First-principles data

PBEsol on HSE06 bands + spin-orbit coupling predicts that wurtzite AlAs (P6_3mc) (-1.2% [0001] uniaxial strain) (remark: doubtful) has a hole mobility along the stress direction at 300 K of 164.4 cm²/(V s) and a 300 K mobility of holes averaged over directions perpendicular to the stress of 177.1 cm²/(V s). As measured, unstrained AlAs (F-43m) has a hole mobility of 105 cm²/(V s) (300 K, Hall mobility, relatively pure samples).